Calculations on the unimolecular decomposition of SiHFI₂(g) to SiHFI(g) and I(g) with B2GP-PLYP-D3(BJ)//ωB97X-D3(BJ) (remark: not checked against measurements) yield a bond dissociation energy at 0 K of 3.13 eV.
Calculations on the reaction O-[C3H9Si]* + HfCl4 → O-HfCl3* + [C3H9Si]Cl at a full inhibitor layer of (dimethylamino)trimethylsilane (bound by SiMe3(NMe2) + H* → SiC3H9* + C2H7N; 2.5 per nm²) on amorphous HfO₂ surface bearing 6.7 OH groups per nm² (1.19 nm² cell) with r2SCAN+rVV10 (remark: not checked against measurements; one patch of a glass that a learned potential made) yield an energy of the transition state with respect to the separated reactants of -0.10 eV, an activation barrier relative to the adsorbed state of 1.17 eV, a ΔEr for forming the adsorbed products from the non-interacting reactants of -1.36 eV and a reaction energy between isolated reactants and isolated products of -1.01 eV.
Calculations on interstitial Ag in amorphous As₂Se₃ (charge 0, mean over cells' lowest sites) with HSE06 on r2SCAN geometries (remark: not checked against measurements; a learned potential made the glass; charge or spin leaves the guest in some cells; the guest binds to a flaw of the glass in some cells) yield a solution energy relative to an isolated Ag atom of -2.10 eV.
With BEEF-vdW on rescaled rev-vdW-DF2 geometries, we obtain for the Si_Co antisite 3.8 Å below the Si-terminated CoSi₂(111) surface (remark: the same calculation in rev-vdW-DF2 missed its lab check on pure metals; the thin clean slab is slightly more stable with its upper planes slid) an E_f(Si_Co) vs. solid Si and FM bulk Co of 1.80 eV.
With PBEsol + transition-state theory with r2SCAN vibrations, we obtain for a missing Al atom (v_Al) in Al₄Ca in I4/mmm, No. 139 (remark: the same calculation in r2SCAN missed its lab check on diffusion in compounds; the barrier is too low for transition-state theory) a log₁₀(Dd / cm² s⁻¹) of the defect itself at 300 °C, perpendicular to the c axis of -3.7.
Calculations on a C atom (bonded to 2 O and C) of intact adsorbed acetic acid on hydroxylated (1̄11) surface of monoclinic ZrO₂ with 4.5 bridging OH groups per nm² (coverage 0.75 per nm²) with HSE06 ΔSCF on r2SCAN+rVV10 geometries (remark: not checked against measurements; at best metastable, as a reacted form is lower; a bond of the surface opens; less sure, as electrons probably drifted into a level that the hole pulls down) yield a chemical shift ΔEb of the carbon 1s binding energy relative to carbon bonded to 2 oxygen atoms and to carbon in AcOH vapour of -1.40 eV.
Calculations on dissociative electron capture by LaO yielding La⁻ + O in the gas phase with r2SCAN-D4//ωB97X-D3(BJ) (remark: not checked against measurements; an atom's spin-orbit lowering may be too small) yield a thermochemical reaction threshold ΔE(0 K) of 7.35 eV.
With scalar-relativistic CCSD(T), we obtain for an isolated pair of neutral Co and Sr atoms (lowest electronic state found, relative to the separate atoms) (remark: not checked against measurements) an interaction energy ΔE_int at 0.8 Å of 299.4 eV, an interaction energy ΔE_int at 0.9 Å of 172.8 eV, an interaction energy ΔE_int at 1 Å of 103.1 eV, an interaction energy ΔE_int at 1.1 Å of 62.79 eV, an interaction energy ΔE_int at 1.2 Å of 38.46 eV and an interaction energy ΔE_int at 1.3 Å of 23.38 eV.